First-principles data

| Compound | Space group | Case | Functional | Result |
|---|---|---|---|---|
| CsKFCl | P4/mmm | - | PET-MAD-S 1.6 (machine-learned potential) | G_VRH 9.00 GPa; Hill-averaged Young's modulus 23.25 GPa; single-crystal elastic constant C11 26.42 GPa; single-crystal elastic constant C12 16.13 GPa; single-crystal elastic constant C13 7.79 GPa; single-crystal elastic constant C33 54.75 GPa |
| InAl2As3 | P3m1 | on the lattice of InAl2Sb3 | PET-OMAD-S (machine-learned potential) | G_VRH 25.82 GPa; Hill-averaged Young's modulus 53.51 GPa; single-crystal elastic constant C11 54.71 GPa; single-crystal elastic constant C12 2.47 GPa; single-crystal elastic constant C13 0.03 GPa; single-crystal elastic constant C33 58.57 GPa |
| orthorhombic PdNi3 | Cmmm, orthorhombic | - | MACE-MPA-0 (machine-learned potential) | G_VRH 87.27 GPa; Hill-averaged Young's modulus 228.2 GPa |
| rhombohedral Mg2SiGeO6 | R3, rhombohedral | - | MACE-MPA-0 (machine-learned potential) | G_VRH 104.0 GPa; Hill-averaged Young's modulus 261.4 GPa; single-crystal elastic constant C11 321.3 GPa; single-crystal elastic constant C12 129.3 GPa; single-crystal elastic constant C13 88.71 GPa; single-crystal elastic constant C33 359.7 GPa |
| trigonal ordered MnS0.5Te0.5 | P3m1, trigonal | - | MACE-MPA-0 (machine-learned potential) | G_VRH 21.68 GPa; Hill-averaged Young's modulus 53.44 GPa; ν (Hill average) 0.232; polycrystalline P-wave velocity 3.343 km s⁻¹; transverse wave speed c_T in a polycrystalline solid 1.974 km s⁻¹; Debye temperature from elastic constants 239.4 K |
| trigonal MoSSe | P-3m1, trigonal | - | PBE+D3(BJ) | G_VRH 42.99 GPa; Hill-averaged Young's modulus 103.8 GPa; single-crystal elastic constant C11 207.3 GPa; single-crystal elastic constant C12 47.15 GPa; single-crystal elastic constant C13 12.35 GPa |
| trigonal NbWAl10 | P312, trigonal | - | MACE-MPA-0 (machine-learned potential) | G_VRH 79.33 GPa; Hill-averaged Young's modulus 200.8 GPa; single-crystal elastic constant C11 237.8 GPa; single-crystal elastic constant C12 92.26 GPa; single-crystal elastic constant C13 85.57 GPa; single-crystal elastic constant C33 286.5 GPa |
| rhombohedral ordered AlSe0.5S0.5 | R3m, rhombohedral | - | PET-MAD-S 1.6+D3(BJ) (machine-learned potential) | G_VRH 23.40 GPa; Hill-averaged Young's modulus 58.88 GPa; single-crystal elastic constant C11 109.7 GPa; single-crystal elastic constant C12 30.19 GPa; single-crystal elastic constant C13 11.63 GPa; single-crystal elastic constant C33 60.36 GPa |